PbSnSi₂ (space group P3m1) by WC → enthalpy of mixing ΔH_mix from the P3m1 end members SnSi₃ and SnPb₃ 131.3 meV atom⁻¹